r²SCAN+rVV10 gives Rb2Pt2In (space group Immm) a magnetic moment of 0.00 μB per atom.